Calculated properties

Sn4Pb4S4TeSe3 (No. 8) by r2SCAN meta-GGA (remark: doubtful: the cells may differ in a second way, such as a distortion that only some of them made, so their differences needn't come from the stated change) -> enthalpy of mixing ΔH_mix from the R-3m end members PbSnSSe and PbSnSTe 0.975 meV atom⁻¹